Calculations on FeCoPt (P63/mmc) (at 6 GPa) with PBEsol+SOC yield a net moment of 1.59 μB/atom.